{"formula": "NaLiCuF6", "sg": "P312", "xc": "r²SCAN", "volume [Å³/atom]": 11.7}
{"formula": "Cs4CuAgNb2S8", "sg": "F222", "xc": "PET-OMat-S (machine-learned potential)", "volume [Å³/atom]": 33.3}
{"formula": "CoAsS", "sg": "Pca21", "case": "(010) surface, 11.0 Å film", "xc": "GGA-PBEsol", "ionization energy [eV]": 4.80}
{"formula": "BaZnAlSi2", "sg": "I-4m2", "case": "neutral aluminum vacancy defect, 25-atom cell", "xc": "HSE06", "density of states within about 0.4 eV of the Fermi level [states/eV per atom]": 0.242}
{"formula": "YSc2CBi", "sg": "P2/m", "case": "substitutional germanium impurity at the bismuth site, 1 in 6", "xc": "LDA", "remark": "doubtful: it includes the strain energy of another functional's geometry", "substitution energy [eV]": -0.20}
{"formula": "La2Pd4P3", "sg": "I-4m2", "case": "(100) surface, 8.3 Å film", "xc": "GGA-PBEsol", "surface energy [J/m2]": 1.47}
{"formula": "Y5HfP6", "sg": "C2/m", "case": "(010) surface, 11.7 Å film", "xc": "r²SCAN+SOC", "remark": "doubtful: it includes the strain energy of another functional's geometry", "surface energy [J/m2]": 1.55}
{"formula": "Sr4Ag", "sg": "Pm-3m", "case": "neutral silver vacancy defect, 35-atom cell", "xc": "r²SCAN+D4", "density of states within about 0.4 eV of the Fermi level [states/eV per atom]": 1.031}
{"formula": "Zn5STe4", "sg": "Cm", "case": "Sb substituting for Zn (next to 4 Te), 1 in 25", "xc": "r²SCAN", "substitution energy [eV]": 2.99}
{"formula": "ZrPtPd2", "sg": "P4/mmm", "case": "neutral palladium on the zirconium site, 32-atom cell", "xc": "HSE06", "remark": "doubtful: the average over energy may be far from the value at the Fermi level itself, and can even change the other way", "density of states within about 0.4 eV of the Fermi level [states/eV per atom]": 0.254}
{"formula": "La2InGe", "sg": "Amm2", "xc": "r²SCAN", "lattice constant a [Å]": 4.321, "lattice constant b [Å]": 4.722, "lattice constant c [Å]": 11.77, "density [g/cm³]": 6.435, "mean distance to the nearest neighbour [Å]": 3.040, "shortest distance between two atoms [Å]": 2.824}
{"formula": "Ga2Se2Te", "sg": "I41md", "case": "Al substituting for Ga, 12.5% Al", "xc": "HSE06", "lattice constant a [Å]": 7.341, "lattice constant c [Å]": 10.87, "mean distance from the doped site to its 4 nearest neighbours [Å]": 2.466, "change in volume per atom [%]": -0.321}